Computed values

Ag2CO3 [P21/m], -1.5% biaxial strain in the (010) plane / DFT-r2SCAN (remark: without LO-TO splitting) / highest Γ-point phonon frequency 1516 cm^-1